First-principles data

PtMnSe4 [C2/m, no. 12], two-dimensional structure, 2L; LDA (remark: not the ground state); largest spin moment on one atom: 2.927 μB
Al3Mn4Ta [P4/mmm, no. 123], (110) slab, 4.2 Å thin film; r²SCAN; largest spin moment on one atom: 3.857 μB
CrBr2 [P42/mnm, no. 136], (001) slab, 3.7 Å thin film; r²SCAN; largest spin moment on one atom: 3.722 μB
Sn2VS5Se [Cm, no. 8], two-dimensional structure, 1-layer slab; HSE06+D3(BJ); largest spin moment on one atom: 1.101 μB